First-principles data

Within r2SCAN meta-GGA, the 121Sb Mössbauer spectrum of Ir2SnSb (Pmc21) is found to have a Sb isomer shift relative to InSb of 2.01 mm/s, an e²qQ for Sb of 3.95 mm/s, an electric field gradient V_zz at Sb of -9.01 ×10²¹ V/m² and a η of the EFG at Sb of 0.79.
The 121Sb Mössbauer spectrum of Rb3YSb2Se6 (C2/m) was studied in r²SCAN+rVV10, where its Sb isomer shift relative to InSb equals -8.35 mm/s, its e²qQ for Sb equals 0.51 mm/s, its electric field gradient V_zz at Sb equals -1.16 ×10²¹ V/m² and its η of the EFG at Sb equals 0.01.
Within r²SCAN+rVV10, the 121Sb Mössbauer spectrum of Sr2SnSbSe5 (Cmc21) is found to have a Sb isomer shift relative to InSb of -6.93 mm/s, an e²qQ for Sb of -6.14 mm/s, an electric field gradient V_zz at Sb of 14.0 ×10²¹ V/m² and a η of the EFG at Sb of 0.49.
Within r2SCAN meta-GGA, the 121Sb Mössbauer spectrum of MnPd7Sb2 (I4/mmm) is found to have a Sb isomer shift relative to InSb of 1.31 mm/s, an e²qQ for Sb of 3.48 mm/s, an electric field gradient V_zz at Sb of -7.94 ×10²¹ V/m² and a η of the EFG at Sb of 0.00.
Within r2SCAN meta-GGA, the 121Sb Mössbauer spectrum of barium metaantimonate (P-31m) is found to have a Sb isomer shift relative to InSb of 7.91 mm/s, an e²qQ for Sb of -1.39 mm/s, an electric field gradient V_zz at Sb of 3.18 ×10²¹ V/m² and a η of the EFG at Sb of 0.00.
The 121Sb Mössbauer spectrum of BiPdSbO6 (P312) was studied in r2SCAN meta-GGA, where its Sb isomer shift relative to InSb equals 7.20 mm/s, its e²qQ for Sb equals -2.36 mm/s, its electric field gradient V_zz at Sb equals 5.38 ×10²¹ V/m² and its η of the EFG at Sb equals 0.00.
The 121Sb Mössbauer spectrum of Cs2AgSb (Cmcm) was studied in r²SCAN+rVV10, where its Sb isomer shift relative to InSb equals 0.99 mm/s, its e²qQ for Sb equals 4.52 mm/s, its electric field gradient V_zz at Sb equals -10.3 ×10²¹ V/m² and its η of the EFG at Sb equals 0.62.
The 121Sb Mössbauer spectrum of Tl3CeSb2Se6 (C2/m) was studied in r²SCAN+rVV10, where its Sb isomer shift relative to InSb equals -7.86 mm/s, its e²qQ for Sb equals 0.91 mm/s, its electric field gradient V_zz at Sb equals -2.07 ×10²¹ V/m² and its η of the EFG at Sb equals 0.26.